La3HfSb5 (P63/mcm), Y_La defect, on 1 of 12 sublattice sites; r2SCAN meta-GGA; lattice parameter a: 9.633 angstrom; unit-cell parameter c: 6.401 angstrom; avg. dopant–NN distance (9 neighbors): 3.338 angstrom; change in average atomic volume: -0.781 %
TiRh2Si (I4/mmm); r2SCAN meta-GGA; lattice parameter a: 3.933 angstrom; unit-cell parameter c: 7.029 angstrom; D_calc: 8.606 g/cm^3; average nearest-neighbor distance: 2.637 angstrom; shortest interatomic contact: 2.637 angstrom
CaHfSiO5 (C2/c); r2SCAN meta-GGA; lattice parameter a: 6.738 angstrom; cell parameter along the b axis: 8.904 angstrom; unit-cell parameter c: 7.367 angstrom; interaxial angle β in the conventional cell: 113.5 deg
Co3Si (P63/mmc), Mg_Co defect, on 1 of 18 sublattice sites; r2SCAN meta-GGA; lattice parameter a: 4.942 angstrom; unit-cell parameter c: 3.939 angstrom; avg. dopant–NN distance (12 neighbors): 2.502 angstrom; change in average atomic volume: 2.331 %